First-principles data

We ran r2SCAN meta-GGA on Cu substituting for Si at the coincidence interface of B20 CoSi(001) with Ta-terminated WC-type TaN(0001) (one solute atom per 1.54 nm², matched at 8:21 surface cells, rotated by 0°, TaN strained by -0.5% and -1.5%) (remark: not checked against measurements; an idealized interface, with no sites tried inside the TaN; r2SCAN probably overstates its magnetism; the host has moments that may be an artifact; the interface was relaxed in a higher electronic state; the conductor would break within itself first) and found that its surface segregation energy of a substitutional solute from bulk CoSi onto the CoSi fracture surface (< 0 when bound) is -0.31 eV.